Simulation summary

Crystal  Symmetry  Theory  Result
ZrSnSeS$_2$  Pnma  r²SCAN+rVV10  ρ$_{calc}$ 4.68 g/cm3; formation energy ΔE$_{cp}$ relative to the most competing phases 20 meV per atom; cohesion energy 4.89 eV per atom
NaInTe$_2$ (sodium indium telluride)  Ibam  r²SCAN+rVV10  ρ$_{calc}$ 5.27 g/cm3; cohesion energy 2.93 eV per atom
NaSrZnSiC6  P-3m1  r²SCAN  ρ$_{calc}$ 3.27 g/cm3; formation energy ΔE$_{cp}$ relative to the most competing phases 24 meV per atom; cohesion energy 5.61 eV per atom; DOS at E$_F$ 0.18 per eV per atom
Mg$_{10}$Zn$_{10}$Ge$_2$Si$_{18}$AsN$_{39}$  P1  r²SCAN  ρ$_{calc}$ 4.19 g/cm3; formation energy ΔE$_{cp}$ relative to the most competing phases 42 meV per atom; cohesion energy 4.98 eV per atom
CuAl$_4$P$_7$ (copper aluminum phosphide)  I4$_1$/a  r²SCAN+rVV10  ρ$_{calc}$ 2.68 g/cm3; formation energy ΔE$_{cp}$ relative to the most competing phases 116 meV per atom; cohesion energy 4.08 eV per atom
KHf4Ta2Sb3S18  C2/m  r²SCAN  ρ$_{calc}$ 4.11 g/cm3; formation energy ΔE$_{cp}$ relative to the most competing phases 23 meV per atom; cohesion energy 4.88 eV per atom
RbGa$_6$Ge (rubidium gallium germanide)  P$\bar{3}$m1  r²SCAN+rVV10  ρ$_{calc}$ 4.68 g/cm3; cohesion energy 2.96 eV per atom; DOS at E$_F$ 0.191 per eV per atom
RhPtBi2  P-3m1  OFR2  ρ$_{calc}$ 13.73 g/cm3; DOS at E$_F$ 0.52 per eV per atom
Pd8AsS7  P1  r²SCAN  ρ$_{calc}$ 6.78 g/cm3; formation energy ΔE$_{cp}$ relative to the most competing phases 57 meV per atom; cohesion energy 3.92 eV per atom; DOS at E$_F$ 0.30 per eV per atom
Ca8GaGe3  Pm-3m  GGA-PBEsol  ρ$_{calc}$ 2.76 g/cm3; formation energy ΔE$_{cp}$ relative to the most competing phases 81 meV per atom; DOS at E$_F$ 0.75 per eV per atom
CsTh$_6$Al$_7$Ge$_2$Si$_9$  P$\bar{6}$m2  BEEF-vdW  ρ$_{calc}$ 6.23 g/cm3; formation energy ΔE$_{cp}$ relative to the most competing phases 14 meV per atom; DOS at E$_F$ 0.55 per eV per atom
Cu2Nb3O10  Pbcn  r²SCAN  ρ$_{calc}$ 5.71 g/cm3; cohesion energy 5.89 eV per atom; DOS at E$_F$ 0.261 per eV per atom